Task: estimate the HSE06 result for O-vacancy-assisted migration of O-site F in wurtzite beryllium monoxide in P63mc (path: the lowest for long-range travel within one plane, charge +1) (remark: a rival form or path lies close; not checked against measurements).
Answer: lowest eigenvalue of the saddle-point elastic dipole tensor relative to the orientation-averaged ground state (positive for lattice expansion) 2.7 eV, intermediate principal component of the activation elastic dipole, saddle point minus orientation-averaged ground state (positive if it expands the crystal) 3.4 eV and highest principal value of the activation elastic dipole tensor (saddle point minus orientation-averaged ground state, positive for expansion) 12.0 eV

Q: What does PBEsol give for Br hopping between interstitial positions in hexagonal germanium oxide (path: the lowest for long-range travel along one line, charge +1) (remark: not checked against measurements)?
A: The lowest eigenvalue of the saddle-point elastic dipole tensor relative to the orientation-averaged ground state (positive for lattice expansion) is -3.4 eV, the intermediate principal component of the activation elastic dipole, saddle point minus orientation-averaged ground state (positive if it expands the crystal) is 2.7 eV and the highest principal value of the activation elastic dipole tensor (saddle point minus orientation-averaged ground state, positive for expansion) is 4.8 eV.

Task: estimate the HSE06 result for Ca hopping between interstitial positions in zincblende aluminium arsenide in F-43m (path: the lowest for long-range travel, charge +2) (remark: not checked against measurements).
Answer: lowest eigenvalue of the saddle-point elastic dipole tensor relative to the orientation-averaged ground state (positive for lattice expansion) -5.9 eV, intermediate principal component of the activation elastic dipole, saddle point minus orientation-averaged ground state (positive if it expands the crystal) 7.9 eV and highest principal value of the activation elastic dipole tensor (saddle point minus orientation-averaged ground state, positive for expansion) 7.9 eV

Q: What does HSE06 give for C hopping between interstitial positions in zircon-type hafnium(IV) silicate (path: the lowest for long-range travel along one line, charge +4) (remark: a rival form or path lies close; not checked against measurements)?
A: The lowest eigenvalue of the saddle-point elastic dipole tensor relative to the orientation-averaged ground state (positive for lattice expansion) is -12.3 eV, the intermediate principal component of the activation elastic dipole, saddle point minus orientation-averaged ground state (positive if it expands the crystal) is 5.4 eV and the highest principal value of the activation elastic dipole tensor (saddle point minus orientation-averaged ground state, positive for expansion) is 11.1 eV.